First-principles data

PET-MAD-S 1.6 (machine-learned potential) predicts that a neutral Zn-on-Rh antisite (4-fold site) in Rh2SrZn2 (No. 139) (30-atom supercell, referenced to the pure elements) has an E_form of -0.3 eV.
r2SCAN-L gives a neutral Y-on-Sb antisite in Pd4Sb2Y (No. 136) (28-atom supercell, referenced to the pure elements) (remark: doubtful: it includes the strain energy of another functional's geometry) an E_form of 0.5 eV.
r2SCAN gives a neutral Zr vacancy (4-fold site) in CuN2Zr4 (No. 11) (28-atom supercell, referenced to the pure elements) an E_form of 4.6 eV.
HSE06 gives a neutral Ni-on-Pt antisite (next to 4 Fe and 8 Pt) in Fe4Ni4Pt5 (No. 2) (26-atom supercell, referenced to the pure elements) (remark: doubtful: it includes the strain energy of another functional's geometry) an E_form of 0.1 eV.
AM05 predicts that a neutral Ga-on-As antisite (site 3 of 5) in As5Ga7Sb2 (No. 1) (28-atom supercell, referenced to the pure elements) (remark: doubtful: it includes the strain energy of another functional's geometry) has an E_form of 1.6 eV.
PET-OMat-S (machine-learned potential) predicts that a neutral Pt-on-Au antisite in Au3Pt2Y3 (No. 157) (24-atom supercell, referenced to the pure elements) has an E_form of -0.3 eV.
HSE06 predicts that a neutral Sc-on-Ga antisite in Sc2Ga2GeO8 (C2/m) (26-atom cell, from the pure elements) (remark: doubtful: it includes the strain energy of another functional's geometry) has an E_form of -4.3 eV.
PBEsol gives a neutral Sc-on-In antisite (site 1 of 2) in YSc3In2N6 (P3m1) (48-atom cell, from the pure elements) an E_form of -4.2 eV.
PBEsol gives a neutral C vacancy in CHfSZr (No. 160) (28-atom supercell, referenced to the pure elements) an E_form of 3.4 eV.
HSE06 gives a neutral Pd vacancy in In4Mg5Pd4 (No. 2) (26-atom supercell, referenced to the pure elements) (remark: doubtful: it includes the strain energy of another functional's geometry) an E_form of 1.8 eV.
HSE06 gives a neutral Sc vacancy in ScCoPdZn (F-43m) (32-atom cell, from the pure elements) (remark: doubtful: it includes the strain energy of another functional's geometry) an E_form of 3.6 eV.
SevenNet-0 (machine-learned potential) predicts that a neutral Te-on-As antisite in As2Sr4Te (No. 141) (28-atom supercell, referenced to the pure elements) has an E_form of -1.3 eV.
PBEsol gives a neutral Mg-on-Sb antisite in BaMg2Sb2 (No. 15) (40-atom supercell, referenced to the pure elements) (remark: doubtful) an E_form of 3.0 eV.
PET-MAD-S 1.6 (machine-learned potential) gives a neutral Ag vacancy in AgF6Sn (No. 2) (32-atom supercell, referenced to the pure elements) an E_form of 4.3 eV.
BEEF-vdW predicts that a neutral Co vacancy (14-fold site) in Al5Co2PtRu2 (No. 99) (40-atom supercell, referenced to the pure elements) (remark: doubtful: it includes the strain energy of another functional's geometry) has an E_form of 1.4 eV.
optB88-vdW predicts that a neutral Zn vacancy in CrO4ScZn (No. 74) (28-atom supercell, referenced to the pure elements) (remark: doubtful: it includes the strain energy of another functional's geometry) has an E_form of 3.5 eV.
r2SCAN predicts that a neutral Ti vacancy in O4TiW (No. 4) (24-atom supercell, referenced to the pure elements) has an E_form of 4.3 eV.
N12 gives a neutral In-on-Ga antisite (site 3 of 3) in AsGaInSb (No. 25) (24-atom supercell, referenced to the pure elements) (remark: doubtful: it includes the strain energy of another functional's geometry) an E_form of 0.2 eV.
HSE06 predicts that a neutral Y vacancy (site 3 of 3) in CaY3Ag4 (P4/mmm) (32-atom cell, from the pure elements) (remark: doubtful: it includes the strain energy of another functional's geometry) has an E_form of 2.3 eV.
LDA gives a neutral C vacancy (site 2 of 2) in TiMoC (R3m) (24-atom cell, from the pure elements) (remark: doubtful: it includes the strain energy of another functional's geometry) an E_form of 2.2 eV.
LDA gives a neutral Au-on-Cu antisite in AuCu4La (No. 216) (24-atom supercell, referenced to the pure elements) (remark: doubtful: it includes the strain energy of another functional's geometry) an E_form of -0.8 eV.
LDA predicts that a neutral Ca-on-Pt antisite (4-fold site) in Ca2Pt3RhSi4 (No. 115) (40-atom supercell, referenced to the pure elements) (remark: doubtful: it includes the strain energy of another functional's geometry) has an E_form of 2.9 eV.
optPBE-vdW gives a neutral Y vacancy in Mg3Y3PtGa2 (P31m) (27-atom cell, from the pure elements) (remark: doubtful: it includes the strain energy of another functional's geometry) an E_form of 3.2 eV.
r2SCAN+SOC gives a neutral Ta vacancy (15-fold site) in Ta4Al3 (P6/mmm) (28-atom cell, Al-rich) (remark: doubtful: it includes the strain energy of another functional's geometry) an E_form of 2.7 eV.